Simulation summary

HSE06 gives thallium nickel aluminum fluoride (TlNiAlF₆) (No. 149) ((0001)-plane biaxial strain: +3.6%) an effective mass of electrons of 4.64 m0. PBEsol predicts that NaZrPO₅ (No. 15) ((001)-plane biaxial strain: +3.6%) (remark: doubtful: two programs disagree under PBEsol) has an effective mass of electrons of 1.32 m0. r2SCAN predicts that beryllium magnesium sulfide (BeMg₃S₄) (No. 121) has an effective mass of electrons of 0.43 m0. TASK predicts that francium cesium sodium antimonide (FrCsNaSb) (No. 164) has an effective mass of electrons of 0.27 m0.